Computed values

With HSE, we obtain for V_O near the a-Y2O3/a-SiO2 interface (site with 2 Si and 1 Y neighbors in amorphous SiO2, 0.2 Å away from interface 1) (remark: one site in one model; a metastable level; this method missed its lab check) a transition level above valence band of amorphous Y2O3 (+1/0) of 0.60 eV, a transition level below conduction band of amorphous Y2O3 (+1/0) of 4.55 eV, a transition level above valence band of amorphous SiO2 (+1/0) of 2.01 eV and a transition level below conduction band of amorphous SiO2 (+1/0) of 5.46 eV.